Computed values

formula; case; theory; remark; intensity-weighted mean harmonic frequency [cm⁻¹]
OH-terminated α-cristobalite SiO2(101) with 4.9 single Si-OH groups per nm²; "band of the bend of CH bonded to two C and Zr (mixed with the C-C stretch of CH bonded to two C and Zr; the highest in wavenumber of 6 such; 2 modes per cell) at the reacting site after the step O-SiMe3* + ZrCp(NMe2)3 → O-Zr(C5H5)(NMe2)2* + SiMe3(NMe2) (earlier: SiMe3(NMe2) binds at O-H and loses NMe2 as HNMe2), 1.6 nm² cell"; rev-vdW-DF2; "such values missed their lab check in r2SCAN+rVV10; the product may have lower forms"; 1428